Computed values

Compound & System & Functional & Remark & d$_{min}$(Co-Cu) [Å] & Bader partial charge on the Co solute [e] & Normal expansion relative to the clean grain boundary [Å] & Co solute magnetic moment [μ_B] \\
\hline
Co-doped Σ3 (111)[1-10] coherent twin grain boundary of fcc Cu & substituting for Cu, 3.01 solute atoms per nm² & r2SCAN meta-GGA & the solute's site lies off the boundary plane & 2.53 & 0.19 & 0.01 & 1.84 \\